Simulation summary

## nickel germanide NiGe in Cmcm
DFT-r2SCAN results
K_0: 149 GPa

## Y3GeSe2 in Immm
DFT-r2SCAN results
K_0: 76 GPa

## lanthanum thorium selenide LaThSe2 in P4/mmm
DFT-PBEsol results
K_0: 95 GPa

## strontium iron nickel phosphide SrFe3NiP12 in R-3
DFT-r2SCAN results
K_0: 153 GPa

## Ta9W intermetallic in P4/mmm
DFT-r2SCAN results
K_0: 212 GPa

## indium tin tantalum oxide In2SnTa2O6 in Cmcm
r²SCAN+rVV10 results
K_0: 88 GPa

## magnesium scandium niobium oxide Mg2ScNbO6 in R3
DFT-r2SCAN results
K_0: 168 GPa

## copper zinc germanide Cu6ZnGe2 in P-62m
DFT-r2SCAN results
K_0: 132 GPa

## Bi2PdGeSb2O12 in P312
r²SCAN+rVV10 results
K_0: 159 GPa

## Y2Si7O2 in R-3m
DFT-r2SCAN results
K_0: 101 GPa

## scandium titanium nitride ScTiN2 in C2/m
DFT-r2SCAN results
K_0: 250 GPa

## SiAs2S4 in C2
r²SCAN+rVV10 results
K_0: 19 GPa